First-principles data

C20H20F6O4PS12 (P-1), at 1 GPa by PBEsol+D3 => density of states within about 0.4 eV of the Fermi energy 0.066 states/eV per atom
gold indium antimonide (Au2InSb) (Pm) by TM => density of states within about 0.4 eV of the Fermi energy 0.408 states/eV per atom
V-Mn-Co compound V6MnCo (Amm2) by SOGGA => density of states within about 0.4 eV of the Fermi energy 0.940 states/eV per atom
yttrium germanide (Y4Ge3) (I-43d), at 1.5 GPa by AM05 (remark: doubtful: the average over energy may be far from the value at the Fermi level itself, and can even change the other way) => density of states within about 0.4 eV of the Fermi energy 0.433 states/eV per atom